First-principles data

crystal & space group & system & functional & remark & result \\
\hline
amorphous In-Ga-Zn oxide (In:Ga:Zn = 2:2:1) & - & O atom (neighbours Ga at 1.91 Å (which has 4 O), Zn at 2.02 Å (4 O), Zn at 2.05 Å (4 O), In at 2.15 Å (5 O)), defect-free, quenched sample 8 & LAK ΔSCF on r2SCAN geometries & not checked against measurements; a learned potential made the glass & oxygen 1s core-level binding energy minus its mean value in the film without defects 0.79 eV \\
gaseous Ta(OMe)4⁻ & - & singlet, anion of: tetramethoxotantalum & ωB97X-D3(BJ) & - & shortest center-to-ligand Ta-O distance 1.943 angstrom; max. central atom-ligand distance d(Ta-O) 1.967 angstrom; smallest angle subtended at tantalum by two bonded oxygen atoms 88 degrees; maximum O–Ta–O valence angle 173 degrees \\
gaseous InHEt2 & - & name: diethylhydridoindium & ωB97X-D3(BJ) & - & Hirshfeld charge q(In) 0.52 e; Hirshfeld net atomic charge of the lone H substituent at the central In -0.17 e; Hirshfeld partial charge of each Et group -0.18 e \\
C$_3$Y$_2$ & I$\bar{4}$3d, #220 & at the r2SCAN equilibrium geometry & LAK + Boltzmann transport with a constant mean free path & the same calculation in r2SCAN missed its lab check & n$_H$(295 K) from the magnitude of the mean Hall coefficient 0.410 ×10²² cm⁻³; μ$_H$/λ at 295 K (mean free path λ in nm) 2.52 cm2/V·s \\
surface reaction CNH_ads → NH_ads + C$_{ads}$ at the Al-terminated (110) surface of Al$_3$Ta & - & - & rev-vdW-DF2 & not checked against measurements & reaction energy at infinite separation of the adsorbed species -0.64 eV \\
Mo$_2$N & I4$_1$/amd, #141 & unsupported nanowire of diameter 0.57 nm with its axis along [100], made, wire stoichiometry Mo$_6$N$_3$, 9 atoms in the 1D unit cell & DFT-r2SCAN & partly reconstructed from the ideal cut; magnetic here, unlike the bulk, perhaps spuriously & average relaxation-induced bond strain with respect to the ideal as-cut geometry 2.9 %; greatest width of the nanowire between atomic centres 4.4 angstrom \\
amorphous indium gallium zinc oxide with an atomic ratio of In:Ga:Zn = 4:1:1 & - & O atom (bonded to 1 In, 1 Ga and 2 Zn; 2.88 Å from the defect) at interstitial H (charge -1; as H on metal; nearest metals Zn at 1.7 Å, Ga at 1.7 Å, Zn at 2.3 Å, Zn at 2.7 Å and Ga at 3.1 Å) & HSE06 on r2SCAN geometries & such values missed their lab check; a learned potential made the glass; usually not the lowest form at this charge & oxygen-17 quadrupolar coupling C_Q 3.50 MHz \\
wurtzite AlN & - & Ti$_{Al}$, charge state q = 0, spin S = 1/2 & HSE06 (partly with r2SCAN force constants) + T-matrix & not checked against measurements; leaves out scattering by the defect's spin or reorientation & phonon-scattering resonance frequency f$_{res}$ 4.6 THz \\